Simulation summary

We ran optB88-vdW//rev-vdW-DF2 on IrCl(CO)3 adsorbed on Si-terminated IrSi(011) (axes b < a < c) precovered with 7.6 CH3 per nm² (1.57 nm² cell) (remark: the same calculation in rev-vdW-DF2 missed its lab check on clean surfaces; an adsorbed state may be short-lived; it may split as it lands; it binds differently on the clean surface) and found that its weakening of adsorption relative to the clean surface (positive if weaker) is 2.21 eV.

We ran r²SCAN on HSE06 geometries on the Ti-S pair (Ti_Al–S_N) in w-AlN (charge +1, spin 1/2, about Cs symmetry, nucleus: Ti with 4 N at 1.91 to 2.38 Å and 1 S at 2.36 Å, part of the defect and with the most spin) (remark: transition-metal guests' couplings missed their lab check; much of the isotropic part may be the PAW potential's error; the orbital term is left out, and may be large; in a test radical the isotropic part was over 25% off the all-electron value) and found that its A_iso(⁴⁷Ti) is 24.2 MHz.

When the reaction ScCp3* + H* → ScCp2* + CpH* on Sc/Si-terminated ScSi(010) (axes c < a < b) is calculated with harmonic transition-state theory on r²SCAN+rVV10//rev-vdW-DF2 (remark: the same calculation in rev-vdW-DF2 missed its lab check on barriers; an adsorbate's ring lies on the surface, and has nearly left its metal; the barrier may be far too high, as the path may not begin at the reactant's lowest pose; only an estimate, as no saddle converged), the log10 of the forward rate constant in s⁻¹ at 200 °C, per site at unit coverages is 3.3, the log10 of the forward rate constant in s⁻¹ at 300 °C, per site at unit coverages is 5.1 and the log10 of the forward rate constant in s⁻¹ at 400 °C, per site at unit coverages is 6.4.

When CCH2CHC adsorbed on Rh(211) precovered with 5.6 O per nm² (1.07 nm² cell) is calculated with optB88-vdW//rev-vdW-DF2 (remark: the same calculation in rev-vdW-DF2 missed its lab check on clean surfaces; the layer rearranges into a higher form than its reference, and a lower one may exist; the search may have missed a lower arrangement of the layer), the formation energy w.r.t. CH₄(g) + H₂(g) is 4.33 eV and the weakening of adsorption relative to the clean surface (positive if weaker) is 0.70 eV.

When the gas-phase dissociative electron attachment e⁻ + InCl2(iPr-amd) → InCl2 + iPr-amd⁻ (iPr-amd: N,N'-diisopropylacetamidinato) is calculated with ωB97M-V//ωB97X-D3(BJ) (remark: not checked against measurements), the 0 K thermochemical threshold energy is 1.80 eV.

We ran HSE06 ΔSCF on r²SCAN+rVV10 geometries on a C atom (bonded to H, O and 2 C) of intact adsorbed GaMe2(OiPr) on (101) surface of α-cristobalite SiO₂ with a single-silanol density of 4.9 nm⁻² (coverage 0.61 per nm²) (remark: its lab check passed, but had no case like this) and found that its BE(C 1s) relative to E_vac of the surface prior to adsorption (single-line experimental calibration) is 291.89 eV.

We ran PBE0-D3(BJ)/SMD//B3LYP-D4 on Si-Si bond cleavage in Si(OH)₃-SiH(SiH₃)₂ (a cluster model of silicon) by OH⁻ in aqueous solution (3 further explicit waters, etchant at 1 mol/L, associative path) (remark: this method missed its lab check; in ωB97M-V/SMD it lies below a neighboring minimum, so is no barrier from that side) and found that its Gibbs free energy ΔG at 25 °C of the second transition state, in which the Si–Si bond breaks, referenced to infinitely separated reactants is 13.1 kJ/mol.

When the O-La pair (Oᵢ–La_Al) in corundum (Al₂O₃) (charge +2, spin 1, about C1 symmetry, nucleus: O with 1 O at 1.32 Å, 1 Al at 1.79 Å and 1 La at 2.52 Å, part of the defect, 3.96 Å from the atom with the most spin) is calculated with HSE06, the ¹⁷O HFC principal value A_ii (lowest in magnitude) is 25.2 MHz, the ¹⁷O HFC principal value A_ii (second largest in magnitude) is 25.4 MHz, the largest-magnitude principal value of the ¹⁷O hyperfine tensor is -114 MHz and the core-polarization contribution to the ¹⁷O isotropic hyperfine coupling constant is 38.6 MHz.

We ran HSE06 on an N vacancy with added Cl near the interface of SiO2 on the polar faces of GaN (1.3 Å into the GaN from interface 1, the Ga face, (0001), of GaN against SiO2) (remark: one site in one model; the defect moves or rebonds away from this site; includes a wider rearrangement of the stack; a lower state of another sort isn't counted; its rebonding leaves an atom further out short of a bond; not checked against measurements) and found that its reaction energy ΔE of passivation by atom exchange with Cl₂ molecules, for a Fermi level in the middle of the GaN band gap (ΔE < 0 if exothermic) is -0.82 eV and its reaction energy for defect + HCl → passivated defect + 1/2 H₂ (negative if exothermic), Fermi level at midgap of GaN is 0.16 eV.

We ran optB86b-vdW on r²SCAN geometries on Ga migration by the vacancy mechanism in MoN in Pnma (on Mo's site, paired with a vacancy of Mo, axes b < c < a) (remark: the same calculation in r2SCAN missed its lab check; the perfect host can distort, which makes this less sure; a structure wasn't relaxed in its final electronic state) and found that its activation energy of diffusion at a fixed vacancy concentration is 2.71 eV.

When a near-interface V_O at the 4H-SiC(0001)/Al₂O₃ interface (0.5 Å into the amorphous Al2O3 from interface 2, the C face, (000-1), of 4H-SiC against Al2O3, total charge +1, reaction: H in the O vacancy → the vacancy + H on a nearby anion) is calculated with HISS (remark: one path at one site in one model; the reactants have a lower arrangement; not checked against measurements), the forward reaction barrier is 2.67 eV.

We ran PBEsol on the band of the torsion of SiH bonded to Ge (mixed with the bend of H bonded to two Si; one mode per cell) at the reacting site after the step SiH2Cl* → SiH* + HCl(g) (at two bonded surface atoms (Ge-SiH2Cl and Ge-H)) on otherwise H-terminated Si(110) (1.3 nm² cell) (remark: not checked against measurements; the product may have lower forms) and found that its surface-normal component of the infrared intensity per cell is 1.1 km/mol.

We ran r²SCAN on HSE06 geometries on the vacancy-W pair (Vac_O–W_Hf) in ordered Hf₀.₅Zr₀.₅O₂ in Pc (polar orthorhombic phase, Hf and Zr in alternate (001) planes, charge -1, spin 1/2, on the O site with 1 Hf and 2 Zr at a mean 2.11 Å, about C1 symmetry, nucleus: W with 5 O at 2.02 to 2.28 Å and 1 Zr at 2.81 Å, part of the defect and with the most spin) (remark: transition-metal guests' couplings missed their lab check; this charge is never the stable one; the ground state is unsure; the orbital term is left out, and may be large; the isotropic part lacks core polarization; in a test radical the isotropic part was over 25% off the all-electron value) and found that its ¹⁸³W anisotropic HFCC (A∥ − A_iso)/2 is -17.0 MHz.

We ran HSE06 ΔSCF on r²SCAN+rVV10 geometries on a Cl atom (in Cl3Ti; bonded to Ti) of the adsorbed product of the step TiCl4 → TiCl3* + Cl* on clean β-Ga₂O₃(010) slab (coverage 0.73 per nm²) (remark: its lab check passed, but had no case like this; the surface is metastable, as it has a lower form; the product may have lower forms) and found that its BE(Cl 2p3/2) relative to E_vac of the surface prior to adsorption (single-line experimental calibration) is 205.11 eV.

We ran optB88-vdW//rev-vdW-DF2 on the reaction Ni(dmap)2(g) + 1/2 [Al(N(CH3)2)3]2(g) → Ni(s) + Al(N(CH3)2)2(dmap)(g) + Hdmap(g) + CH3NCH2(g) (Hdmap: 1-dimethylamino-2-propanol, dmap: 1-dimethylamino-2-propoxide) (remark: this method missed its lab check, putting depositions too far uphill) and found that its electronic energy of reaction is 0.26 eV, its Gibbs reaction energy at 200 °C, all gases at 1 bar each is -1.35 eV, its Gibbs reaction energy at 300 °C, all gases at 1 bar each is -1.66 eV and its Gibbs reaction energy at 400 °C, all gases at 1 bar each is -1.97 eV.

When an In atom (bonded to 5 O; 2.95 Å from the defect) at interstitial H (charge -1; as a hydroxyl; nearest metals Zn at 2.5 Å, In at 2.6 Å, In at 2.6 Å, Ga at 2.6 Å and In at 2.9 Å) in amorphous phase of In-Ga-Zn-O with 3:1:1 cation stoichiometry is calculated with LAK on r²SCAN geometries (remark: such values missed their lab check, which had only other elements; a learned potential made the glass; metals trap two of the electrons, and in HSE06 such forms are almost never as stable as charge +1; includes a lasting rearrangement of the glass), the ¹¹⁵In NMR quadrupolar coupling parameter C_Q is 149 MHz.

When the reaction Ir(cod)(Cp)* → Ir(cod)* + (Cp)* on Ir(211) precovered with 7.7 O per nm² (1.82 nm² cell, cod: 1,5-cyclooctadiene) is calculated with RPBE//rev-vdW-DF2 (remark: DFT didn't follow the whole path), the activation energy (E_a) relative to the adsorbed reactant state is 1.14 eV.

We ran r²SCAN+rVV10 on SnS₂ (tin sulfide) in P3̄m1 (1T polytype, in tension along [10-10], other stresses relaxed) and found that its deformation energy ΔE at 1% strain in tension is 0.9 meV per atom, its deformation energy ΔE at 2.5% strain in tension is 5.3 meV per atom, its deformation energy ΔE at 5% strain in tension is 20.0 meV per atom, its deformation energy ΔE at 7.5% strain in tension is 42.5 meV per atom, its deformation energy ΔE at 10% strain in tension is 70.9 meV per atom and its deformation energy ΔE at 12.5% strain in tension is 103.5 meV per atom.

We ran RPBE//rev-vdW-DF2 on dissociation of adsorbed CH₃CHCH₂ into CH₃CHCH* and H* on Si-terminated Mo₅Si₃(110) (remark: not checked against measurements) and found that its reaction energy E_rxn, non-interacting separate adsorbates is 0.30 eV.

We ran harmonic transition-state theory on r²SCAN+rVV10//rev-vdW-DF2 on the reaction MoHCp2* → MoCp2* + H* on Si-terminated Mo3Si(110) (remark: the same calculation in rev-vdW-DF2 missed its lab check on barriers; an adsorbate's ring lies on the surface, and has nearly left its metal) and found that its 300 °C reverse rate constant per site at unit coverages, log10(k/s⁻¹) is 9.3.

When an O atom (neighbours Ga at 1.81 Å (which has 4 O), Zn at 1.92 Å (4 O), Zn at 1.97 Å (4 O); 2.63 Å from the defect) at an O vacancy (charge +2; the missing O was bonded to 2 Ga and 2 Zn; nearest metals Ga at 2.0 Å, Zn at 2.4 Å, Ga at 2.8 Å, Zn at 2.9 Å and Zn at 3.3 Å) in amorphous In-Ga-Zn oxide (In:Ga:Zn = 1:4:1) (1 eV broadening, energy scale calibrated to ZnO's measured peak) is calculated with r²SCAN with a full core hole (remark: such values missed their lab check; a learned potential made the glass), the oxygen K-edge XAS onset (0.25 Mb cross-section threshold) is 532.15 eV, the center of gravity of the O K-edge absorption from 528 to 548 eV is 538.86 eV, the E_peak (O K-edge XAS, peak 1 of 6) is 533.5 eV, the absorption peak position E_peak at the O K edge (peak 2 of 6) is 536.0 eV, the O K-edge XANES peak position (peak 3 of 6) is 537.5 eV and the position of the 4th of 6 absorption peaks at the O K edge is 538.8 eV.

We ran r2SCAN on an As dopant on a F site in rhombohedral FOY in R3̄m and found that its no. of unpaired e⁻ (charge +6) is 0.0.

When an O atom (bonded to 1 In, 1 Ga and 2 Zn; 3.90 Å from the defect) at interstitial H (charge +1; as a hydroxyl; nearest metals Zn at 2.5 Å, Zn at 2.5 Å, Ga at 2.5 Å, In at 2.7 Å and In at 3.2 Å) in amorphous phase of In-Ga-Zn-O with 2:1:2 cation stoichiometry is calculated with HSE06 on r²SCAN geometries (remark: such values missed their lab check; a learned potential made the glass), the ¹⁷O quadrupole coupling C_Q (eQV_zz/h) is 2.34 MHz.

We ran DD-PBE0 on HSE06 geometries on B on Ga's site next to interstitial F in wurtzite GaN in P63mc (charge 0, spin 1/2, about Cs symmetry, nucleus: Ga with 4 N at 1.90 to 1.96 Å, 4.41 Å from the atom with the most spin, mean of 2 alike) (remark: the isotropic part lacks core polarization) and found that its ⁶⁹Ga isotropic hyperfine coupling is 22.7 MHz and its dipolar hyperfine coupling T(⁶⁹Ga) (A∥ = A_iso + 2T) is 3.47 MHz.